Simulation summary

With PET-OMat-S (machine-learned potential), we obtain for orthorhombic MgSiN2 (space group Pna21) an E_f of -1.23 eV per atom.
Calculations on FeSeS(100) (space group Pmn21, No. 31) (6.9 Å thick) with DFT (PBE) (remark: doubtful) yield a WF of 4.93 eV.
With DFT (PBEsol), we obtain for Mo4Re(100) (space group C2/m, No. 12) (12.7 Å thick) a WF of 4.16 eV.
With DFT (r2SCAN), we obtain for Pb_Ag (site 5 of 5) in Ag5HgSn2 (space group Pm, No. 6) (10% Pb doping) a unit-cell parameter a of 5.931 Å, a b of 4.838 Å, a unit-cell parameter c of 5.879 Å, a mean distance between the dopant and its 12 nearest neighbours of 3.229 Å and a volume change per atom of 6.936 %.